[DFT (r2SCAN)] C3Nb3Ti(11-20) (R3m), 4.6 Å thick film: nearest-neighbor distance averaged over all atoms = 2.040 Å, film thickness (nucleus to nucleus) = 3.118 Å, shortest interatomic distance d_min = 1.957 Å